* amorphous Ge–Te–Se (33 at.% Ge, 39 at.% Te and 28 at.% Se): r²SCAN+rVV10 (remark: a learned potential made the glass; this method failed its lab check; its conductivities tend to be low) Allen-Feldman thermal conductivity (600 K) 0.139 W/(m K)